Q: What does HSE06 (partly with r2SCAN force constants) + Boltzmann transport (3- and 4-phonon scattering) give for zinc-blende ZnSe (remark: only informally compared with measurements)?
A: The lattice thermal conductivity at 300 K (isotopically pure) is 18.6 W/(m K).

Q: What does GGA-PBEsol give for Cu 6-atom cluster on dimerized Si(100)-(2×1) carrying a single H on every dimer atom (unreacted with the surface) (remark: the same calculation in r2SCAN+rVV10 missed its lab check; rests on an intact structure that is metastable against reacting with the surface; the flat form isn't level)?
A: The energy of the heaped or upright form less the flat-lying form is 0.44 eV.

Task: estimate the LAK with a full core hole on r2SCAN geometries result for an O atom (neighbours Ga at 1.87 Å (which has 5 O), In at 2.06 Å (6 O), In at 2.10 Å (5 O)) in amorphous indium gallium zinc oxide with an atomic ratio of In:Ga:Zn = 2:1:1 (defect-free, quenched sample 3, 1 eV broadening, energy scale calibrated to ZnO's measured peak) (remark: such values missed their lab check; a learned potential made the glass).
Answer: onset of the O K-edge absorption (where the cross-section reaches 0.25 Mb) 531.73 eV, centroid of the O K-edge absorption (over 528 to 548 eV) 538.54 eV, peak energy of the O K-edge absorption (1st of 3 peaks) 533.6 eV, peak energy of the O K-edge absorption (2nd of 3 peaks) 535.6 eV and peak energy of the O K-edge absorption (3rd of 3 peaks) 538.8 eV

Q: What does rev-vdW-DF2//PBE0-D3(BJ) give for the gas-phase reaction Cu(iPr-amd) → Cu(CH3) + CH3CH(CH3)NC(CH3)NCHCH3 (iPr-amd: N,N'-diisopropylacetamidinate) (remark: the same calculation in ωB97M-V missed its lab check on main-group barriers; the saddle lies below the separated products)?
A: The activation enthalpy at 298 K (one step) is 65.5 kJ/mol.

Task: estimate the B2GP-PLYP-D3(BJ)//ωB97X-D3(BJ) result for the fragmentation of an isolated GeH<sub>3</sub>(SiH<sub>3</sub>) molecule into GeH<sub>3</sub>⁻ and SiH<sub>3</sub> upon electron attachment (remark: not checked against measurements).
Answer: thermochemical threshold energy at 0 K 1.59 eV

Task: estimate the r2SCAN on r2SCAN+rVV10 geometries result for reacted H2O2 (split into 2 × OH (on Co)) on bare Co(0001) (coverage 1.19 per nm²) (remark: other products may be lower).
Answer: work function with the adsorbate 3.99 eV

Task: estimate the HSE result for a Sn<sub>Ga</sub>-V<sub>Ga</sub> pair in wurtzite GaN (space group P6<sub>3</sub>mc) (charge -1, spin 1/2, about C1 symmetry, nucleus: Ga with 4 N at 1.92 to 1.95 Å, 1.93 Å from the atom with the most spin).
Answer: quadrupole coupling eQVzz/h of ⁶⁹Ga -14.2 MHz, field-gradient asymmetry η 0.61, net spin on the atom (in its Voronoi cell) -0.003 electrons, net s spin on the atom (in its PAW sphere) -0.005 electrons, net p spin on the atom (in its PAW sphere) -0.011 electrons and net d spin on the atom (in its PAW sphere) 0.011 electrons

Q: What does transition-state theory on ωB97M-V//r2SCAN+rVV10 give for the reaction O-H* + Hf(MeCp)2Me(OMe) → O-Hf(MeCp)2(OMe)* + CH4 (Hf(MeCp)2Me(OMe) = methoxo(methyl)bis(methylcyclopentadienyl)hafnium) at a full inhibitor layer of butanethiol (bound by BuSH + OH* → C4H9S* + H2O; 3.3 per nm²) on a-HfO<sub>2</sub> with a surface OH coverage of 6.7 per nm² (1.19 nm² cell, gas at 10 Pa) (remark: not checked against measurements; a surface atom is drawn up, over an unknown barrier; an unconfirmed saddle; one patch of a glass that a learned potential made; with estimated vibrations)?
A: The log10 of the rate constant of the reaction from the adsorbed state in s⁻¹ (250 °C) is -16.0.

Task: estimate the GGA-PBEsol result for randomly distributed Si vacancies in Mo<sub>5</sub>Si<sub>3</sub> (space group I4/mcm) (6.2 per 100 lattice sites, or 17% of the Si sites).
Answer: typical distance from Si to the nearest Si 3.26 Å, typical distance from Si to the nearest Mo 2.50 Å and typical distance from Mo to the nearest Mo 2.65 Å

Task: estimate the ωB97M-V/SMD//B3LYP-D4 with 12 explicit outer waters and a learned potential's vibrations result for the aqueous conversion of [Mn(OH)3(H2O)3] (octahedral, quintet) to [Mn(OH)3(H2O)2] (square pyramidal, quintet) (balanced by liquid water) (remark: not checked against measurements; unsure by about 10 kJ/mol).
Answer: standard Gibbs energy change at 25 °C 1.0 kJ/mol

Q: What does r²SCAN give for an In atom (bonded to 6 O; 2.51 Å from the defect) at interstitial H (charge +1; as a hydroxyl; nearest metals In at 2.5 Å, In at 2.7 Å, In at 2.7 Å, In at 2.9 Å and In at 3.2 Å) in a-InGaO (In:Ga = 3:1) (remark: such values missed their lab check, which had only other elements; a learned potential made the glass)?
A: The quadrupole coupling C_Q of ¹¹⁵In is 147 MHz and the field-gradient asymmetry η is 0.78.

Task: estimate the r²SCAN result for an O atom (bonded to 1 In, 1 Ga and 1 Zn; 2.93 Å from the defect) at an O vacancy holding two H (charge +2; as one H on metal and a hydroxyl; the missing O was bonded to 1 In, 2 Ga and 1 Zn; nearest metals Ga at 1.7 Å, Ga at 2.2 Å, In at 2.4 Å, Zn at 2.5 Å and Zn at 3.6 Å) in amorphous indium gallium zinc oxide with an atomic ratio of In:Ga:Zn = 1:2:1 (remark: such values missed their lab check; a learned potential made the glass).
Answer: quadrupole coupling C_Q of ¹⁷O 4.78 MHz and field-gradient asymmetry η 0.70

Task: estimate the LC-ωPBE-D3(BJ)/SMD//B3LYP-D4 result for the aqueous cleavage of the Si-O bond of Si(CH2Cl)(OH)2-OSiH3 (a cluster model of a low-k film or a silane's monolayer) by acid hydrolysis with H3O⁺ (3 further explicit waters, etchant at 1 mol/L, an alternative to the lowest path found, associative path) (remark: this method missed its lab check; probably too high, as the hydronium must stay beside the bond).
Answer: Gibbs energy barrier at 25 °C (largest rise from the reactants or any minimum reached first) 104.0 kJ/mol

Q: What does HSE06 on r2SCAN geometries give for an H atom (neighbours In at 1.88 Å (which has 5 O), In at 2.07 Å (5 O); nearest O at 2.62 and 2.75 Å) at an O vacancy holding two H (charge 0; as two H on metals; the missing O was bonded to 1 In and 2 Zn; nearest metals Zn at 2.2 Å, In at 2.2 Å, Zn at 2.4 Å, In at 2.9 Å and Zn at 3.2 Å) in amorphous In-Ga-Zn oxide (In:Ga:Zn = 2:1:3) (remark: such values missed their lab check, which had only other elements; a learned potential made the glass)?
A: The quadrupole coupling C_Q of ²H is 0.034 MHz and the field-gradient asymmetry η is 0.84.

Q: What does r²SCAN give for an O vacancy holding two H in amorphous InGaZnO<sub>4</sub> (cooled at 270 K/ps) (remark: a learned potential made the glass; not checked against measurements; the RPA puts such levels lower in energy)?
A: The standard deviation over sites of the transition level (+2/0) is 0.14 eV and the standard deviation over sites of the transition level (+2/0, after any downhill hop at each charge) is 0.15 eV.

Q: What does HSE give for (Sr, Zr)-codoped w-AlN with Sr on 8.33% and Zr on 8.33% of cation sites (stress-free, one quasi-random Al40Sr4Zr4N48 cell) (remark: not checked against measurements)?
A: The lattice constant a is 3.220 Å and the lattice constant c is 5.086 Å.

Task: estimate the B2GP-PLYP-D3(BJ)//ωB97X-D3(BJ) result for the gas-phase dissociative ionization e⁻ + Al(NH3) → Al⁺ + NH3 + 2 e⁻ (remark: not checked against measurements; a structure keeps a stray imaginary mode).
Answer: thermochemical threshold energy at 0 K 6.35 eV

Q: What does r²SCAN give for cleavage fracture on (110) planes in TiSi<sub>2</sub> (space group Fddd) (C54 structure, axes b < a < c, cut between atomic planes 0.72 Å apart, with Si outermost on both sides) (remark: r2SCAN probably overstates the clean faces' magnetism)?
A: The largest atomic magnetic moment (at a rigid opening of 2.6 Å) is 0.22 μB, the largest atomic magnetic moment (at a rigid opening of 3.6 Å) is 0.26 μB and the largest atomic magnetic moment (rigidly separated, far apart) is 0.28 μB.

Task: estimate the r2SCAN+rVV10 result for a W atom (bonded to O and 4 Cl, and to Si and Ni of the surface) of intact adsorbed WOCl4 on clean NiSi(010) surface (indexed in Pnma with b as the shortest axis) (coverage 0.89 per nm²) (remark: the thin slab distorts; the surface is metastable, as it has a lower form; at best metastable, as a reacted form is lower).
Answer: bond length W-O 1.82 Å, shortest bond length W-Cl 2.31 Å, longest bond length W-Cl 2.61 Å, bond length W-Si (to the surface) 2.52 Å, bond length W-Ni (to the surface) 2.71 Å and height above the adsorbate-free surface's top heavy atom 2.0 Å

Task: estimate the B2GP-PLYP-D3(BJ)//ωB97X-D3(BJ) result for gaseous TiMeCl (name: chloro(methyl)titanium) (remark: the singlet is spin-contaminated, so the true gap is probably about twice this).
Answer: electronic energy of the singlet relative to the triplet 0.42 eV

Q: What does HSE06 (relaxed in HSE06) give for an interstitial N2 molecule in amorphous In-Ga oxide (In:Ga = 2:1) (at a site beside a void where it rests at charge 0 as an N2 molecule, with N bonded to no metal, and N bonded to no metal, Fermi level at the conduction band minimum, against N2 gas) (remark: a learned potential made the glass; not checked against measurements; without dispersion; one site in one model; the glass itself moved as HSE06 relaxed it)?
A: The formation energy (charge 0) is 2.57 eV.

Task: estimate the r2SCAN+SOC result for Lu2Cu2In (space group P4/mbm) (r2SCAN structure).
Answer: ballistic conductance per area (across the (001) plane) 0.735 ×10¹⁵ S/m², ballistic conductance per area (across the (100) plane) 0.448 ×10¹⁵ S/m², ballistic conductance per area (across the (110) plane) 0.425 ×10¹⁵ S/m², ballistic conductance per area (across the (101) plane) 0.734 ×10¹⁵ S/m² and ballistic conductance per area (across the (111) plane) 0.713 ×10¹⁵ S/m²

Task: estimate the harmonic transition-state theory on optB88-vdW//rev-vdW-DF2 result for the reaction Ru(tmm)(CO)2* → Ru(tmm)(CO)* + CO* on Ru(0001) (tmm: trimethylenemethane) (remark: the same calculation in rev-vdW-DF2 missed its lab check on barriers; the barrier may be too low, as DFT didn't follow the whole path).
Answer: log10 of the forward rate constant in s⁻¹ (200 °C) 9.0, log10 of the forward rate constant in s⁻¹ (300 °C) 9.7, log10 of the forward rate constant in s⁻¹ (400 °C) 10.3 and log10 of the backward rate constant in s⁻¹ (300 °C, per site at unit coverages) 6.2

Q: What does binary-encounter-Bethe (BEB) theory on Hartree-Fock orbitals with an ωB97M-V threshold give for gaseous ZnH(CF3) (name: hydrido(trifluoromethyl)zinc) (remark: not checked against measurements)?
A: The peak total electron-impact ionization cross section is 7.28 Å² and the electron energy at the peak of the ionization cross section is 116 eV.

Q: What does B2GP-PLYP-D3(BJ)//ωB97X-D3(BJ) give for the gas-phase ion-pair dissociation e⁻ + SnHI<sub>3</sub> → SnHI<sub>2</sub>⁺ + I⁻ + e⁻ (remark: not checked against measurements)?
A: The thermochemical threshold energy at 0 K is 7.14 eV.

Q: What does rev-vdW-DF2 give for Mo(N(CH3)2)4 adsorbed on Mo(110) precovered with 4.6 H per nm² (1.75 nm² cell)?
A: The net Bader charge on the adsorbate is -0.53 e, the work function change on adsorption is -1.35 eV and the highest harmonic wavenumber of the adsorbate is 3108 cm-1.

Q: What does GGA-PBEsol give for GaN in the NaCl (B1) structure containing 25% magnesium and 12.5% tantalum on the metal sites (stress-free, one quasi-random Ga30Mg12Ta6N48 cell) (remark: not checked against measurements)?
A: The lattice constant a is 4.286 Å.

Task: estimate the optB88-vdW//rev-vdW-DF2 result for SiCl<sub>3</sub>N(CH<sub>3</sub>)<sub>2</sub>(ads) → SiCl<sub>2</sub>N(CH<sub>3</sub>)<sub>2</sub>(ads) + Cl(ads) on Si-terminated tetragonal MoSi<sub>2</sub>(112) (remark: not checked against measurements).
Answer: reaction energy (each species adsorbed separately) -1.33 eV

Task: estimate the rev-vdW-DF2 on r2SCAN+rVV10 geometries result for the reaction Si-CH3 + HBr → Si-Br + CH4 of one molecule with one Si-CH3 bond in amorphous Si<sub>36</sub>N<sub>22</sub>C<sub>28</sub>H<sub>54</sub> (SiCN:H, [H] = 39 at.%) (at one 1.87 Å bond picked for a low transition state, with the attacked Si bonded to 1 N and 3 C, and the leaving C to 3 H and 1 Si at angles of 111°, 111° and 112° to the bond) (remark: the same calculation in r2SCAN+rVV10 missed its lab check on reaction energies; the glass is a bond-switching model).
Answer: reaction energy (from the free gas and the empty glass, with the by-product removed to the gas, negative if favourable) -1.29 eV

Task: estimate the scalar-relativistic r2SCAN result for a homonuclear pair of neutral iridium atoms in isolation (lowest electronic state found, relative to the separate atoms) (remark: not checked against measurements).
Answer: interaction energy (1 Å apart) 307.7 eV

Task: estimate the GGA-PBEsol result for polar orthorhombic (Pca21) HfO<sub>2</sub> with Al on 6.25% of the cation sites and compensating vacancies on 1.56% of the O sites ((111) film at 0% biaxial strain, one quasi-random Hf30Al2O63 cell, lowest unconstrained path found for polarization reversal in 32 formula units) (remark: not checked against measurements).
Answer: switching barrier 40.6 meV per formula unit

Task: estimate the r2SCAN+rVV10 result for bare α-quartz SiO2(0001), closed by siloxane bridges (1.44 nm² cell).
Answer: highest occupied level of the slab's upper half (relative to vacuum) -8.84 eV and lowest unoccupied level of the slab's upper half (relative to vacuum) -1.56 eV